DFT results

| crystal | space group | case | functional | remark | result |
|---|---|---|---|---|---|
| InScGa2Al2N6 | Cm | - | PBE | - | formation energy -0.80 eV per atom |
| GaAs | - | thin (110)-oriented layer, about 10 Å thick | HSE06@PBE | - | electron affinity 3.88 eV |
| MoSeTe | Pnma | sheet, 1 layer | rVV10 | - | cleavage energy 0.43 J/m² |
| InGaAsSb | P3m1 | (11-20) surface, 6.4 Å film | PBEsol | - | surface energy 0.50 J/m² |
| (110)-oriented full-Heusler NbFe₂Al surface | - | 4.2 Å film | PBE | doubtful | mean distance to the nearest neighbour 2.405 Å; distance between the film's outermost nuclei 2.283 Å; shortest distance between two atoms 2.369 Å |
| Li3FeN2 | C2/c | Ag substituting for Li (next to 2 Fe, 4 Li and 4 N), 1 in 12 | PBE | - | substitution energy 3.34 eV |
| (11-20)-oriented CdZnSe₂ surface | R3m, No. 160 | 4.1 Å film | LDA | - | ionization potential 5.92 eV |
| bulk Janus 3R-MoSSe | - | 2D sheet, 1 layer | LDA | - | cleavage energy 0.23 J/m² |
| Hf₂Si | I4/mcm, No. 140 | - | WC | - | density of states within about 0.2 eV of the Fermi level 0.399 states/eV per atom |
| FeB-type MnB | Pnma | (001) surface, 6.1 Å film | PBEsol | - | net magnetic moment 0.79 μB per atom |
| CsFe2As2 | I4/mmm | (101) surface, 3.6 Å film | PBEsol | - | surface energy 0.92 J/m² |
| GaAl₅N₃As₃ | P3m1, No. 156 | mercury-on-aluminum substitution (HgAl) (site 5 of 5), 5% Hg | r²SCAN | - | density of states within about 0.4 eV of the Fermi level 0.076 states/eV per atom |